DFT results

ZnHf₂ in #139, (100) surface / r²SCAN+rVV10 / specific surface energy 2.35 J m-2
Ti₂O₉P₂ in #12 / HSE06 / lattice contribution to the a-axis thermal conductivity at 300 K (HSE06 + BTE) 3.76 W/m-K / BTE-calculated LTC along the b axis at 300 K using HSE06 7.76 W/m-K / c-axis κ_l at T = 300 K obtained by solving the BTE at the HSE06 level 3.18 W/m-K / phonon mean-free-path at a normalised accumulated thermal conductivity of 0.5 at 300 K (Peierls–Boltzmann equation, HSE06) 13.4 nm / mean lattice contribution to the thermal conductivity at 300 K with all elements monoisotopic (Boltzmann equation, HSE06) 4.82 W/m-K / four-phonon scattering fraction for heat-carrying phonons at 300 K (BTE, HSE06) 20.1 %